Task: estimate the DFT-PBEsol result for the (010) surface plane of actinium lanthanum sulfide AcLaS4 (Cm, No. 8) (5.2 Å film).
Answer: electron affinity (EA) 2.68 eV

Q: What does DFT-HSE06 give for the (001) surface plane of strontium yttrium silver selenide SrYAgSe3 (P21/m, No. 11) (8.9 Å film)?
A: The electron affinity (EA) is 3.29 eV.

Q: What does DFT (LDA) give for a Cl_S center in a sheet of SrS2O6 (25% Cl) (remark: doubtful)?
A: The electron affinity (EA) is 5.66 eV.

Q: What does DFT-HSE06 give for a neutral Se_Si center (next to 2 Se and 2 Si) in a sheet of Si2Se (24-atom cell) (remark: doubtful)?
A: The electron affinity (EA) is 4.63 eV.

Q: What does DFT-PBEsol give for the (110) surface of Rb2PdF3Br (Amm2) (9.0 Å film) (remark: doubtful: the cells may differ in a second way, such as a distortion that only some of them made, so their differences needn't come from the stated change)?
A: The electron affinity (EA) is 3.42 eV.

Task: estimate the DFT-r2SCAN result for the (11-20) surface plane of cesium thallium oxide CsTlO2 (R-3m, No. 166) (5.3 Å film).
Answer: electron affinity (EA) 2.34 eV

Q: What does DFT-r2SCAN give for the (100) surface plane of potassium copper vanadium selenide K2CuVSe4 (Fddd, No. 70) (4.2 Å film)?
A: The electron affinity (EA) is 3.89 eV.

Task: estimate the DFT (LDA) result for the (100) surface plane of barium hafnium tungsten nitride BaHfWN4 (P21/m, No. 11) (10.8 Å film).
Answer: electron affinity (EA) 3.37 eV

Task: estimate the DFT-r2SCAN result for the (100) surface plane of imiterite (HgAg2S2) (11.6 Å film).
Answer: electron affinity (EA) 4.72 eV

Q: What does AM05 give for the (100) surface of GeTe (P4/m) (11.1 Å film)?
A: The electron affinity (EA) is 4.02 eV.
In the lab, GeTe (R3m) shows an electron affinity of 4.2 eV (2e+20 carriers per cm³, from Al-Al2O3-GeTe junction, tunnelling).

Task: estimate the HISS result for the (110) surface plane of TiKPSe5 (C2/m, No. 12) (13.5 Å film).
Answer: electron affinity (EA) 4.28 eV

Task: estimate the DFT-HSE06 result for the (010) surface of AgH3NBr (P21/m) (11.8 Å film).
Answer: electron affinity (EA) 2.29 eV

Q: What does TASK give for the (100) surface plane of yttrium bismuth selenide YBiSe (P4/nmm, No. 129) (4.2 Å film)?
A: The electron affinity (EA) is 3.21 eV.

Task: estimate the r²SCAN+D3(BJ)-ATM result for the (010) surface plane of FrSeO2F (P21/m, No. 11) (13.2 Å film).
Answer: electron affinity (EA) 2.83 eV

Q: What does DFT-HSE06 give for the (10-10) surface plane of Pb6STe5 (P-3m1, No. 164) (3.9 Å film)?
A: The electron affinity (EA) is 3.95 eV.

Q: What does DFT-HSE06 give for the (110) surface plane of lanthanum copper oxide La3CuO6 (P2/m, No. 10) (12.6 Å film)?
A: The electron affinity (EA) is 3.86 eV.